gaseous InCl(dmp), name: chloro(3-dimethylaminopropyl)indium
functional: ωB97M-V//ωB97X-D3(BJ)
remark: not checked against measurements
first adiabatic ionization energy: 5.84 eV

gaseous Mo(CO)2(PH3), name: dicarbonyl(phosphine)molybdenum
functional: r2SCAN-D4//ωB97X-D3(BJ)
remark: not checked against measurements; a ground state's spin is unsure
first adiabatic ionization energy: 7.19 eV

gaseous Mo(NCMe), name: (acetonitrile)molybdenum
functional: r2SCAN-D4//ωB97X-D3(BJ)
remark: not checked against measurements
adiabatic ionization energy (rearranged cation): 5.80 eV
vertical electron affinity EA_v: 0.48 eV

gaseous Si(allyl)Cl2, name: (allyl)dichlorosilicon
functional: ωB97M-V//ωB97X-D3(BJ)
remark: not checked against measurements
first adiabatic ionization energy: 6.86 eV

gaseous SnCl2(OtBu), name: (tert-butoxo)dichlorotin
functional: ωB97M-V//ωB97X-D3(BJ)
remark: not checked against measurements; the ion is at best metastable
first adiabatic ionization energy: 8.00 eV

gaseous Al(iPr)Cl2, name: dichloro(isopropyl)aluminium
functional: r2SCAN-D4//ωB97X-D3(BJ)
first adiabatic ionization energy: 8.69 eV

gaseous GeF3Cl, name: chlorotrifluorogermane
functional: PBE0-D3(BJ)//ωB97X-D3(BJ)
remark: not checked against measurements
first adiabatic ionization energy: 12.60 eV
vertical electron affinity EA_v: 0.35 eV
EA_ad: 1.74 eV
vertical detachment energy of the anion: 3.73 eV

gaseous RuH2(CO), name: carbonyldihydridoruthenium
functional: r2SCAN-D4//ωB97X-D3(BJ)
remark: not checked against measurements; a ground state's spin is unsure
adiabatic ionization energy (rearranged cation): 8.33 eV

gaseous GaH2F, name: fluorodihydridogallium
functional: CCSD(T)//ωB97X-D3(BJ)
remark: not checked against measurements
adiabatic ionization energy (rearranged cation): 9.42 eV
EA_ad: 0.45 eV
vertical detachment energy of the anion: 1.36 eV

gaseous TiCl3(OtBu), name: (tert-butoxo)trichlorotitanium
functional: ωB97M-V//ωB97X-D3(BJ)
remark: not checked against measurements; the ion is at best metastable
first adiabatic ionization energy: 10.03 eV

gaseous PdOBr, name: bromooxopalladium
functional: CCSD(T)//ωB97X-D3(BJ)
remark: not checked against measurements; a ground state's spin is unsure
first adiabatic ionization energy: 10.05 eV

gaseous GeCl(py), name: chloro(pyridine)germanium
functional: ωB97M-V//ωB97X-D3(BJ)
remark: not checked against measurements
first adiabatic ionization energy: 5.76 eV

gaseous CFBrCF
functional: ωB97M-V//ωB97X-D3(BJ)
remark: not checked against measurements; a ground state's spin is unsure
adiabatic ionization energy (rearranged cation): 9.41 eV

gaseous ReO3Me, name: methyltrioxorhenium
functional: r2SCAN-D4//ωB97X-D3(BJ)
remark: not checked against measurements
adiabatic ionization energy (rearranged cation): 10.37 eV
vertical electron affinity EA_v: 0.81 eV
EA_ad: 1.19 eV
vertical detachment energy of the anion: 1.62 eV

gaseous CH3CH(CH)CH3
functional: ωB97M-V//ωB97X-D3(BJ)
remark: not checked against measurements
adiabatic ionization energy (rearranged cation): 5.50 eV

gaseous CH3CH2CH2CH2CH2CH2CH2CH2
functional: ωB97M-V//ωB97X-D3(BJ)
remark: not checked against measurements
adiabatic ionization energy (rearranged cation): 6.72 eV

gaseous ZrF2Cl2, name: dichlorodifluorozirconium
functional: CCSD(T)//ωB97X-D3(BJ)
remark: not checked against measurements
first adiabatic ionization energy: 11.52 eV
vertical electron affinity EA_v: 0.21 eV
EA_ad: 1.14 eV
vertical detachment energy of the anion: 2.12 eV

gaseous Si(SiH3)3, name: tris(silyl)silicon
functional: ωB97M-V//ωB97X-D3(BJ)
first adiabatic ionization energy: 7.13 eV

gaseous PHBr2, name: dibromophosphine
functional: r2SCAN-D4//ωB97X-D3(BJ)
remark: not checked against measurements
first adiabatic ionization energy: 9.14 eV
vertical electron affinity EA_v: 0.22 eV
EA_ad: 1.82 eV
vertical detachment energy of the anion: 3.64 eV

gaseous ZrCl4(C2H4), name: tetrachloro(ethylene)zirconium
functional: PBE0-D3(BJ)//ωB97X-D3(BJ)
remark: not checked against measurements; DFT may falsely share the charge between the ion's pieces
IP_ad (cation is a complex of weakly interacting fragments): 9.56 eV

gaseous PdI, name: palladium monoiodide
functional: CCSD(T)//ωB97X-D3(BJ)
remark: not checked against measurements; includes a large, rough spin-orbit shift; a ground state's spin is unsure
first adiabatic ionization energy: 8.67 eV

gaseous CH2CH2OH
functional: ωB97M-V//ωB97X-D3(BJ)
remark: not checked against measurements
adiabatic ionization energy (rearranged cation): 6.29 eV

gaseous Co(NMe2), name: (dimethylamido)cobalt
functional: B2GP-PLYP-D3(BJ)//ωB97X-D3(BJ)
remark: not checked against measurements; a ground state's spin is unsure
first adiabatic ionization energy: 6.22 eV
vertical electron affinity EA_v: 0.87 eV
EA_ad: 1.07 eV

gaseous RhClBr, name: bromochlororhodium
functional: B2GP-PLYP-D3(BJ)//ωB97X-D3(BJ)
remark: not checked against measurements; a ground state's spin is unsure; spin-contaminated
first adiabatic ionization energy: 9.75 eV

gaseous RhCp(N2), name: (cyclopentadienyl)(dinitrogen)rhodium
functional: B2GP-PLYP-D3(BJ)//ωB97X-D3(BJ)
remark: not checked against measurements; a ground state's spin is unsure
first adiabatic ionization energy: 6.37 eV
vertical electron affinity EA_v: 1.14 eV
EA_ad: 1.41 eV

gaseous Zn(OMe), name: methoxozinc
functional: ωB97M-V//ωB97X-D3(BJ)
remark: not checked against measurements; the ion is at best metastable
first adiabatic ionization energy: 8.41 eV

gaseous FeH(CO)3, name: tricarbonylhydridoiron
functional: ωB97M-V//ωB97X-D3(BJ)
remark: not checked against measurements; far from the other functionals
first adiabatic ionization energy: 7.45 eV

gaseous PHCl2, name: dichlorophosphine
functional: PBE0-D3(BJ)//ωB97X-D3(BJ)
remark: not checked against measurements
first adiabatic ionization energy: 9.48 eV
EA_ad: 1.39 eV
vertical detachment energy of the anion: 3.78 eV

gaseous CF3CHCH
functional: ωB97M-V//ωB97X-D3(BJ)
remark: not checked against measurements
first adiabatic ionization energy: 9.14 eV

gaseous CH3CH2CH2CH2S
functional: ωB97M-V//ωB97X-D3(BJ)
remark: not checked against measurements
adiabatic ionization energy (rearranged cation): 6.12 eV

gaseous BiMe, name: methylbismuth
functional: CCSD(T)//ωB97X-D3(BJ)
first adiabatic ionization energy: 7.46 eV

gaseous GeCl4(NH3), name: amminetetrachlorogermanium
functional: PBE0-D3(BJ)//ωB97X-D3(BJ)
remark: not checked against measurements; DFT may falsely share the charge between the ion's pieces
IP_ad (cation is a complex of weakly interacting fragments): 9.33 eV